{"formula": "Y2MgAl", "sg": "P4/mmm", "xc": "HSE12", "electronic density of states near the Fermi level (within about 0.2 eV) [states/eV per atom]": 0.296, "mean carrier speed at the Fermi energy [10⁵ m/s]": 6.294}
{"formula": "CdS", "sg": "R3m", "case": "+3% uniaxial strain along [1-100], other dimensions held", "observed": "unstrained CdS (greenockite, P63mc): band gap 2.4 eV", "xc": "HSE", "calculated Eg (direct) [eV]": 2.088, "elastic strain energy [meV atom⁻¹]": 5.109, "tension-positive uniaxial stress [GPa]": 2.482}